DFT results

C14H26MgO20S2 (space group P-1); r2SCAN+rVV10; V<sub>zz</sub> at the Mg nucleus 0.26 ×10²¹ V/m²; EFG asymmetry parameter η at the Mg site 0.71; abs(C<sub>Q</sub>) for Mg 1.23 MHz; Mg NQR frequency ν<sub>NQR</sub> (highest line) 0.340 MHz; V<sub>zz</sub> at the S nucleus -2.15 ×10²¹ V/m²; EFG asymmetry parameter η at the S site 0.68
AuPdSr<sub>6</sub>Ba<sub>2</sub> (space group #225); r2SCAN; V<sub>zz</sub> at the Au nucleus 0.00 ×10²¹ V/m²
KCuTiTeSe2 (space group Cmcm); r2SCAN+rVV10; V<sub>zz</sub> at the Te nucleus -8.75 ×10²¹ V/m²; EFG asymmetry parameter η at the Te site 0.73; V<sub>zz</sub> at the Se nucleus -6.22 ×10²¹ V/m²; EFG asymmetry parameter η at the Se site 0.84
Bi<sub>2</sub>SnIn<sub>6</sub> (space group #38); r2SCAN+rVV10; V<sub>zz</sub> at the Sn nucleus 9.61 ×10²¹ V/m²; EFG asymmetry parameter η at the Sn site 0.09; V<sub>zz</sub> at the Bi nucleus 17.0 ×10²¹ V/m²; EFG asymmetry parameter η at the Bi site 0.56; abs(C<sub>Q</sub>) for Bi 173 MHz; Bi NQR frequency ν<sub>NQR</sub> (highest line) 28.1 MHz
V<sub>6</sub>CN<sub>3</sub> (space group #146); r2SCAN; V<sub>zz</sub> at the C nucleus 0.20 ×10²¹ V/m²; EFG asymmetry parameter η at the C site 0.00
AlPd<sub>8</sub>Mg<sub>2</sub> (space group #12); r2SCAN; V<sub>zz</sub> at the Mg nucleus -0.42 ×10²¹ V/m²; EFG asymmetry parameter η at the Mg site 0.18; abs(C<sub>Q</sub>) for Mg 2.00 MHz; Mg NQR frequency ν<sub>NQR</sub> (highest line) 0.596 MHz; V<sub>zz</sub> at the Al nucleus -0.95 ×10²¹ V/m²; EFG asymmetry parameter η at the Al site 0.94
Sc<sub>5</sub>As<sub>2</sub> (space group #15); r2SCAN; V<sub>zz</sub> at the As nucleus 5.85 ×10²¹ V/m²; EFG asymmetry parameter η at the As site 0.88; abs(C<sub>Q</sub>) for As 44.0 MHz; As NQR frequency ν<sub>NQR</sub> (highest line) 24.7 MHz
C<sub>10</sub>H<sub>16</sub>Ga<sub>2</sub> (space group #14); r2SCAN+rVV10; V<sub>zz</sub> at the Ga nucleus 36.3 ×10²¹ V/m²; EFG asymmetry parameter η at the Ga site 0.13; abs(C<sub>Q</sub>) for Ga 150 MHz; Ga NQR frequency ν<sub>NQR</sub> (highest line) 75.2 MHz
Bi<sub>2</sub>Sn<sub>2</sub>Hg (space group #127); r2SCAN+rVV10; V<sub>zz</sub> at the Sn nucleus 3.51 ×10²¹ V/m²; EFG asymmetry parameter η at the Sn site 0.00; V<sub>zz</sub> at the Bi nucleus -22.9 ×10²¹ V/m²; EFG asymmetry parameter η at the Bi site 0.18; abs(C<sub>Q</sub>) for Bi 234 MHz; Bi NQR frequency ν<sub>NQR</sub> (highest line) 38.8 MHz
Rb2Li4Gd4S9 (space group C2/m); r2SCAN; V<sub>zz</sub> at the Rb nucleus -3.20 ×10²¹ V/m²; EFG asymmetry parameter η at the Rb site 0.74; abs(C<sub>Q</sub>) for Rb 10.3 MHz; Rb NQR frequency ν<sub>NQR</sub> (highest line) 5.63 MHz
TiNiRuZn (space group Pmmm); r2SCAN; V<sub>zz</sub> at the Ti nucleus 1.82 ×10²¹ V/m²; EFG asymmetry parameter η at the Ti site 0.46; abs(C<sub>Q</sub>) for Ti 10.9 MHz; Ti NQR frequency ν<sub>NQR</sub> (highest line) 2.28 MHz; V<sub>zz</sub> at the Ni nucleus -2.80 ×10²¹ V/m²; EFG asymmetry parameter η at the Ni site 0.93
Al<sub>2</sub>AuZr<sub>2</sub> (space group #127); r2SCAN; V<sub>zz</sub> at the Zr nucleus -8.86 ×10²¹ V/m²; EFG asymmetry parameter η at the Zr site 0.05; abs(C<sub>Q</sub>) for Zr 37.7 MHz; Zr NQR frequency ν<sub>NQR</sub> (highest line) 11.3 MHz; V<sub>zz</sub> at the Al nucleus -1.55 ×10²¹ V/m²; EFG asymmetry parameter η at the Al site 0.07
MgEuK<sub>2</sub>Sb<sub>2</sub> (space group #26); r2SCAN+rVV10; V<sub>zz</sub> at the Eu nucleus 5.34 ×10²¹ V/m²; EFG asymmetry parameter η at the Eu site 0.12; abs(C<sub>Q</sub>) for Eu 116 MHz; Eu NQR frequency ν<sub>NQR</sub> (highest line) 34.9 MHz; V<sub>zz</sub> at the Mg nucleus -0.72 ×10²¹ V/m²; EFG asymmetry parameter η at the Mg site 0.82
Ru<sub>6</sub>MnTa<sub>5</sub> (space group #71); r2SCAN; V<sub>zz</sub> at the Mn nucleus -0.36 ×10²¹ V/m²; EFG asymmetry parameter η at the Mn site 0.64; abs(C<sub>Q</sub>) for Mn 2.85 MHz; Mn NQR frequency ν<sub>NQR</sub> (highest line) 0.799 MHz
Ru<sub>6</sub>Ta<sub>5</sub>Zr (space group #10); r2SCAN; V<sub>zz</sub> at the Zr nucleus 1.85 ×10²¹ V/m²; EFG asymmetry parameter η at the Zr site 0.72; abs(C<sub>Q</sub>) for Zr 7.89 MHz; Zr NQR frequency ν<sub>NQR</sub> (highest line) 2.18 MHz
Pu<sub>2</sub>CuLiO<sub>8</sub> (space group #65); r2SCAN+U; V<sub>zz</sub> at the Li nucleus -0.23 ×10²¹ V/m²; EFG asymmetry parameter η at the Li site 0.01; abs(C<sub>Q</sub>) for Li 0.220 MHz; Li NQR frequency ν<sub>NQR</sub> (highest line) 0.110 MHz; V<sub>zz</sub> at the Cu nucleus 13.5 ×10²¹ V/m²; EFG asymmetry parameter η at the Cu site 0.33